Task: estimate the vdW-DF3-opt2 result for trigonal MoSeS (P3m1).
Answer: energy barrier for interlayer sliding 4.11 meV/Å² and interlayer sliding barrier (at the harder gap if there are two) 4.11 meV/Å²